At the MACE-MPA-0 (machine-learned potential) level, Ti2NbRu3 (space group P4/mmm) shows a G_VRH of 72.98 GPa, a Young's modulus (Voigt–Reuss–Hill average) of 196.9 GPa, an elastic constant C11 of 366.3 GPa, an elastic constant C12 of 130.5 GPa, an elastic constant C13 of 162.9 GPa and an elastic constant C33 of 312.8 GPa. At the PET-OMAD-S (machine-learned potential) level, TaNbN (space group P21/m) shows a G_VRH of 90.14 GPa, a Young's modulus (Voigt–Reuss–Hill average) of 240.9 GPa, a Poisson's ratio (Hill) of 0.336, a longitudinal acoustic velocity (polycrystalline average) of 5.508 km s⁻¹, a shear sound speed (polycrystalline) of 2.736 km s⁻¹ and a Debye temperature Θ_D from the average sound velocity of 386.5 K. According to EAM (force field), TaW4Mo4 (space group I4/mmm) has a G_VRH of 127.8 GPa, a Young's modulus (Voigt–Reuss–Hill average) of 331.6 GPa, an elastic constant C11 of 444.4 GPa, an elastic constant C12 of 190.7 GPa, an elastic constant C13 of 186.8 GPa and an elastic constant C33 of 443.9 GPa. At the DFT-PBEsol level, TaMnCoAl (space group F-43m) shows a G_VRH of 131.2 GPa, a Young's modulus (Voigt–Reuss–Hill average) of 330.3 GPa, an elastic constant C11 of 403.7 GPa, an elastic constant C12 of 140.8 GPa, an elastic constant C44 of 131.0 GPa and a Poisson's ratio (Hill) of 0.259. At the SevenNet-l3i5 (machine-learned potential) level, V4AlC2P (space group P-6m2) shows a G_VRH of 64.40 GPa, a Young's modulus (Voigt–Reuss–Hill average) of 171.8 GPa, an elastic constant C11 of 242.1 GPa, an elastic constant C12 of 122.0 GPa, an elastic constant C13 of 144.9 GPa and an elastic constant C33 of 249.7 GPa. At the rigid-ion Morse (force field) level, MgZn5O6 (space group C2/m) shows a G_VRH of 111.4 GPa, a Young's modulus (Voigt–Reuss–Hill average) of 278.7 GPa, a Poisson's ratio (Hill) of 0.251, a longitudinal acoustic velocity (polycrystalline average) of 7.031 km s⁻¹, a shear sound speed (polycrystalline) of 4.054 km s⁻¹ and a Debye temperature Θ_D from the average sound velocity of 641.2 K. At the r²SCAN+D3(BJ) level, ordered WS1.5Se0.5 (space group P2/m) shows a G_VRH of 42.91 GPa, a Young's modulus (Voigt–Reuss–Hill average) of 104.0 GPa and a Poisson's ratio (Hill) of 0.212. According to DFT-PBEsol, MgCd6SeTe6 (space group R3m) has a G_VRH of 14.12 GPa, a Young's modulus (Voigt–Reuss–Hill average) of 38.05 GPa, an elastic constant C11 of 64.64 GPa and an elastic constant C12 of 32.29 GPa.